Simulation summary

Formula; Space group; Case; Method; Result
intermetallic Ni₃Cu₅; P2/m, #10; +0.75% biaxial strain in the (010) plane; revPBE; "energy relative to the unstrained cell 1.192 meV/atom; mean in-plane stress, positive in tension 2.100 GPa"
HfO2; P42/nmc; -1.5% biaxial strain in the (001) plane; SCAN; mean electron mass 0.87 m_e
matlockite-type lanthanum oxychloride; -; +3% biaxial strain in the (100) plane; PBEsol+D3(BJ); mean electron mass 1.00 m_e
HfSnS2Te2; -; sheet, -1.5% uniaxial strain in its plane, at right angles to a shortest lattice vector; PET-OMat-S (machine-learned potential); "energy relative to the unstrained cell 0.589 meV/atom; uniaxial stress, positive in tension -0.332 N/m"